First-principles data

With r²SCAN, we obtain for monoclinic Ba<sub>3</sub>PdAg<sub>3</sub> (space group C2/m, monoclinic) a mean atoms-in-molecules (AIM) charge on Ba of 1.18 e, a mean atoms-in-molecules (AIM) charge on Pd of -0.97 e and a mean atoms-in-molecules (AIM) charge on Ag of -0.86 e.
Calculations on tetragonal Fe<sub>3</sub>Sn (space group I4/mmm, tetragonal) with r²SCAN yield a mean atoms-in-molecules (AIM) charge on Fe of 0.03 e and a mean atoms-in-molecules (AIM) charge on Sn of -0.10 e.
With r²SCAN, we obtain for tetragonal MgCu<sub>5</sub>Al<sub>2</sub> (space group P4/mmm, tetragonal) a mean atoms-in-molecules (AIM) charge on Mg of 1.59 e, a mean atoms-in-molecules (AIM) charge on Cu of -0.82 e and a mean atoms-in-molecules (AIM) charge on Al of 1.26 e.
Calculations on monoclinic MnNbTe<sub>5</sub> (space group P2<sub>1</sub>/m, monoclinic) with r2SCAN+rVV10 yield a mean atoms-in-molecules (AIM) charge on Mn of 0.90 e, a mean atoms-in-molecules (AIM) charge on Nb of 1.28 e and a mean atoms-in-molecules (AIM) charge on Te of -0.44 e.
Calculations on K3Ca2UTe6 (space group C2/m) with r2SCAN+rVV10 yield a mean atoms-in-molecules (AIM) charge on K of 0.79 e, a mean atoms-in-molecules (AIM) charge on Ca of 1.47 e, a mean atoms-in-molecules (AIM) charge on U of 1.81 e and a mean atoms-in-molecules (AIM) charge on Te of -1.19 e.
With r²SCAN, we obtain for Sr2Pd3GaSn4 (space group P-4m2) a mean atoms-in-molecules (AIM) charge on Sr of 1.41 e, a mean atoms-in-molecules (AIM) charge on Pd of -0.93 e, a mean atoms-in-molecules (AIM) charge on Ga of -0.12 e and a mean atoms-in-molecules (AIM) charge on Sn of 0.02 e.
Calculations on orthorhombic Ca<sub>2</sub>AgGe<sub>2</sub>Si (space group Fmmm, orthorhombic) with r²SCAN yield a mean atoms-in-molecules (AIM) charge on Ca of 1.42 e, a mean atoms-in-molecules (AIM) charge on Ag of -0.68 e, a mean atoms-in-molecules (AIM) charge on Ge of -0.84 e and a mean atoms-in-molecules (AIM) charge on Si of -0.48 e.
Calculations on C6H14F2MoN2O4 (space group C2/c) with r2SCAN+rVV10 yield a mean atoms-in-molecules (AIM) charge on N of -1.32 e, a mean atoms-in-molecules (AIM) charge on H of 0.08 e, a mean atoms-in-molecules (AIM) charge on Mo of 2.86 e, a mean atoms-in-molecules (AIM) charge on C of 0.70 e, a mean atoms-in-molecules (AIM) charge on O of -1.06 e and a mean atoms-in-molecules (AIM) charge on F of -0.68 e.
With r²SCAN, we obtain for orthorhombic Ba<sub>2</sub>Nb<sub>2</sub>TeO<sub>10</sub> (space group Pbca, orthorhombic) a mean atoms-in-molecules (AIM) charge on Ba of 1.69 e, a mean atoms-in-molecules (AIM) charge on Nb of 2.81 e, a mean atoms-in-molecules (AIM) charge on Te of 3.45 e and a mean atoms-in-molecules (AIM) charge on O of -1.24 e.
Calculations on monoclinic Mo<sub>2</sub>Cr<sub>3</sub>B<sub>2</sub> (space group C2/m, monoclinic) with r²SCAN yield a mean atoms-in-molecules (AIM) charge on Mo of 0.54 e, a mean atoms-in-molecules (AIM) charge on Cr of 0.31 e and a mean atoms-in-molecules (AIM) charge on B of -1.00 e.
With r²SCAN, we obtain for monoclinic Zr<sub>2</sub>GaSn (space group P2<sub>1</sub>/m, monoclinic) a mean atoms-in-molecules (AIM) charge on Zr of 1.29 e, a mean atoms-in-molecules (AIM) charge on Ga of -1.26 e and a mean atoms-in-molecules (AIM) charge on Sn of -1.33 e.
Calculations on monoclinic ErO(OH) (space group P2<sub>1</sub>/m, monoclinic) with r²SCAN yield a mean atoms-in-molecules (AIM) charge on Er of 2.20 e, a mean atoms-in-molecules (AIM) charge on O of -1.38 e and a mean atoms-in-molecules (AIM) charge on H of 0.56 e.
Calculations on Pd8PtAu3 (space group P-1) with r²SCAN yield a mean atoms-in-molecules (AIM) charge on Pd of 0.06 e, a mean atoms-in-molecules (AIM) charge on Pt of -0.17 e and a mean atoms-in-molecules (AIM) charge on Au of -0.11 e.
With r2SCAN+rVV10, we obtain for orthorhombic BaLaAuTeSe<sub>2</sub> (space group Cmcm, orthorhombic) a mean atoms-in-molecules (AIM) charge on Ba of 1.45 e, a mean atoms-in-molecules (AIM) charge on La of 1.80 e, a mean atoms-in-molecules (AIM) charge on Au of -0.34 e, a mean atoms-in-molecules (AIM) charge on Te of -0.78 e and a mean atoms-in-molecules (AIM) charge on Se of -1.06 e.
Calculations on orthorhombic TbNpPo<sub>4</sub> (space group Imm2, orthorhombic) with r2SCAN+rVV10 yield a mean atoms-in-molecules (AIM) charge on Tb of 1.64 e, a mean atoms-in-molecules (AIM) charge on Np of 1.50 e and a mean atoms-in-molecules (AIM) charge on Po of -0.79 e.
Calculations on YCu5 (space group F-43m) with r²SCAN yield a mean atoms-in-molecules (AIM) charge on Y of 1.65 e and a mean atoms-in-molecules (AIM) charge on Cu of -0.33 e.
Calculations on monoclinic Y<sub>6</sub>GeSe<sub>5</sub> (space group C2/m, monoclinic) with r²SCAN yield a mean atoms-in-molecules (AIM) charge on Y of 1.71 e, a mean atoms-in-molecules (AIM) charge on Ge of -2.28 e and a mean atoms-in-molecules (AIM) charge on Se of -1.60 e.
Calculations on C20H13I (space group R-3) with r2SCAN+rVV10 yield a mean atoms-in-molecules (AIM) charge on C of -0.03 e, a mean atoms-in-molecules (AIM) charge on H of 0.05 e and a mean atoms-in-molecules (AIM) charge on I of 0.05 e.
With r²SCAN, we obtain for monoclinic Co<sub>2</sub>FeSe<sub>4</sub> (space group C2/m, monoclinic) a mean atoms-in-molecules (AIM) charge on Co of 0.57 e, a mean atoms-in-molecules (AIM) charge on Fe of 0.96 e and a mean atoms-in-molecules (AIM) charge on Se of -0.52 e.
Calculations on MgPd5 (space group Cmmm) with r²SCAN yield a mean atoms-in-molecules (AIM) charge on Mg of 1.62 e and a mean atoms-in-molecules (AIM) charge on Pd of -0.32 e.
Calculations on tetragonal FeRh<sub>4</sub>Zn<sub>2</sub>In (space group P4/mmm, tetragonal) with r²SCAN yield a mean atoms-in-molecules (AIM) charge on Fe of 0.76 e, a mean atoms-in-molecules (AIM) charge on Rh of -0.58 e, a mean atoms-in-molecules (AIM) charge on Zn of 0.44 e and a mean atoms-in-molecules (AIM) charge on In of 0.71 e.
Calculations on monoclinic Cs<sub>2</sub>Ba<sub>3</sub>Cu<sub>2</sub>Sb<sub>2</sub>S<sub>10</sub> (space group C2/m, monoclinic) with r2SCAN+rVV10 yield a mean atoms-in-molecules (AIM) charge on Cs of 0.80 e, a mean atoms-in-molecules (AIM) charge on Ba of 1.51 e, a mean atoms-in-molecules (AIM) charge on Cu of 0.46 e, a mean atoms-in-molecules (AIM) charge on Sb of 1.10 e and a mean atoms-in-molecules (AIM) charge on S of -0.92 e.
With r²SCAN, we obtain for monoclinic La<sub>2</sub>RhGa<sub>2</sub> (space group C2/m, monoclinic) a mean atoms-in-molecules (AIM) charge on La of 1.35 e, a mean atoms-in-molecules (AIM) charge on Rh of -1.28 e and a mean atoms-in-molecules (AIM) charge on Ga of -0.71 e.
Calculations on Mg4Pd15Bi (space group P4/mmm) with r²SCAN yield a mean atoms-in-molecules (AIM) charge on Mg of 1.62 e, a mean atoms-in-molecules (AIM) charge on Pd of -0.48 e and a mean atoms-in-molecules (AIM) charge on Bi of 0.73 e.